Computed values

- tetragonal ordered V2Se0.25S0.75 (I4mm, no. 107): rVV10 bulk modulus 81 GPa
- Ca2AgSn (Fm-3m): vdW-DF-cx volume 26 Å³/atom
- orthorhombic Ge2S3Sn2Te (Amm2, no. 38): LDA (remark: doubtful: it includes the strain energy of another functional's geometry) energy of formation -0.2 eV/atom
- orthorhombic Ga2LaMgPd (F222, no. 22): r²SCAN+SOC energy of formation -0.7 eV/atom